Simulation summary

formula; space group; functional; remark; mean electron effective mass [m_e]
MgPb3S2Se2; Pmm2; r²SCAN; -; 0.15
InGa3Al2P6 (indium gallium aluminum phosphide); Pmm2, #25; GGA-PBEsol; doubtful; 0.31
Ba3In2As4; C2/c; HLE17; -; 0.21
NaK2Br3 (sodium potassium bromide); I4/mmm, #139; HSE; -; 0.37
CaBi2S4 (calcium bismuth sulfide); C2/m, #12; r2SCAN+D4; -; 0.34
AgRbH2Cl4; I222, #23; GGA-PBEsol; -; 0.45
La3BiS3; C2/m; r2SCAN+D3(BJ)-ATM; -; 0.48
Pb2SnZnTe4; Pm; MS2; doubtful; 0.29